Q: What does r2SCAN give for ZrRuAs (Pnma)?
A: The interband ε2 (3 eV) is 16 and the interband ε2 (5 eV) is 10.

Q: What does r2SCAN give for NbNiPd (Cmcm)?
A: The elastic constant (C11) is 285 GPa, the elastic constant (C12) is 182 GPa, the elastic constant (C13) is 147 GPa, the elastic constant (C22) is 329 GPa, the elastic constant (C23) is 141 GPa and the elastic constant (C33) is 373 GPa.

Task: estimate the r2SCAN+rVV10 result for K2LiCaI5 (#36).
Answer: formation energy -1.7 eV per atom

Task: estimate the r2SCAN result for Th3NH5 (#15).
Answer: volume 14 Å³ per atom

Q: What does r2SCAN give for Ag2AlF5 (#63) (remark: elastically unstable)?
A: The elastic constant (C11) is 117 GPa, the elastic constant (C12) is 63.5 GPa, the elastic constant (C13) is 23.4 GPa, the elastic constant (C22) is 168 GPa, the elastic constant (C23) is 42.2 GPa and the elastic constant (C33) is 90.6 GPa.

Q: What does r2SCAN+U+rVV10 give for NH4Ti(C2O4)2·2H2O (#181)?
A: The distance to the next valence band of its spin is 0.00 eV.

Q: What does r2SCAN+rVV10 give for C10H4F2I2N2 (#15)?
A: The formation energy is -0.1 eV per atom.

Q: What does r2SCAN give for Y4CuO7 (#12)?
A: The mean Bader basin volume (Y) is 12.4 Å³, the mean Bader basin volume (Cu) is 11.4 Å³ and the mean Bader basin volume (O) is 13.4 Å³.

Task: estimate the r2SCAN+U result for Cr2MoO6 (#136).
Answer: bulk modulus 226 GPa

Task: estimate the r2SCAN result for TaV5Mn6 (Cmmm).
Answer: elastic constant (C11) 191 GPa, elastic constant (C12) 34.9 GPa, elastic constant (C13) 46.8 GPa, elastic constant (C22) 190 GPa, elastic constant (C23) 46.1 GPa and elastic constant (C33) 187 GPa

Q: What does r2SCAN give for Sn5O(PO4)6 (#148)?
A: The electron density of states mass is 0.98 m_e, the effective density of conduction states at 300 K is 2.4e+19 per cm³, the distance to the next conduction band is 1.25 eV, the hole mass is 8.7 m_e, the hole density of states mass is 11 m_e and the effective density of valence states at 300 K is 9.3e+20 per cm³.

Task: estimate the r2SCAN result for recoil-free γ-ray resonance absorption by iridium-193 in HfZr2Ir2PdAl3 (#38).
Answer: isomer shift against Ir metal (Ir) 1.77 mm/s

Q: What does r2SCAN give for HfZrSn (#129)?
A: The shear modulus is 37.9 GPa, the Young's modulus is 102 GPa, the Poisson ratio is 0.34, the density is 9.46 g/cm³, the hydrostatic bulk modulus is 108 GPa and the universal anisotropy index is 2.5.

Q: What does r2SCAN give for MoCrNi2 (#139)?
A: The electrons per atom (filled shells, Mo 4d) is 5.4, the band centre from the Fermi level (filled shells, Mo 4d) is -3.05 eV, the electrons per atom (filled shells, Cr 3d) is 5.1, the band centre from the Fermi level (filled shells, Cr 3d) is -2.19 eV, the electrons per atom (filled shells, Ni 3d) is 8.8 and the band centre from the Fermi level (filled shells, Ni 3d) is -2.32 eV.

Q: What does r2SCAN give for Tm3Cu4Si4 (#71)?
A: The formation energy is -0.7 eV per atom.

Q: What does r2SCAN give for CaMg2Pd (#63) (remark: metallic, and in good metals electrons carry most of the heat)?
A: The bulk over shear modulus is 2.32, the longitudinal sound speed is 4.55 km/s, the transverse sound speed is 2.38 km/s, the mean sound speed is 2.66 km/s, the Debye temperature is 278 K and the minimum lattice thermal conductivity is 0.64 W/(m K).